Calculated properties

We ran r²SCAN on indium at the nickel position in Al3 Ni2 (P-3m1) and found that its Bader charge on In is -1.33 e, its In site moment, m(In) is 0 μ_B, its V_rel is 15.6 Å^3, its shortest indium-aluminum distance is 2.55 Å and its shortest indium-nickel distance is 2.72 Å.

When a Ga atom (bonded to 4 O; to 5 O without the defect; 2.24 Å from the defect) at an O vacancy (charge 0; the missing O was bonded to 1 In and 2 Ga; nearest metals In at 1.6 Å, Ga at 1.7 Å, Ga at 2.2 Å, Zn at 3.4 Å and Zn at 3.5 Å) in amorphous In-Ga-Zn oxide (In:Ga:Zn = 2:1:1) is calculated with r²SCAN (remark: such values missed their lab check; a learned potential made the glass), the nuclear quadrupole coupling constant C_Q of ⁷¹Ga is 31.1 MHz and the quadrupolar asymmetry parameter ηQ is 0.24.

When antipolar orthorhombic (Pbca) ZrO2 with Ba on 6.25% of the cation sites and compensating vacancies on 3.12% of the O sites (clamped to the polar phase's (111) plane at 0% biaxial strain, in its own lowest orientation, one quasi-random Zr30Ba2O62 cell) is calculated with LDA (remark: not checked against measurements), the relative energy with respect to the ferroelectric Pca2_1 film is -19.9 meV per formula unit.

We ran r2SCAN+rVV10 on the ligand transfer O* + BBr3 → O-BBr2* + Br*, which hands Br to a top Hf atom (originally bonded to 6 O) on clean m-HfO2(-111) (1.31 nm² slab cell) (remark: not checked against measurements; a higher saddle may lie on the way; the saddle covers only a later part of the step) and found that its transition-state energy relative to the separated reactants is -2.92 eV.